When a (10-10) slab of Cs4BeP2 (space group R-3m, No. 166) (5.2 Å film) is calculated with HISS+SOC, the ionization potential is 1.49 eV.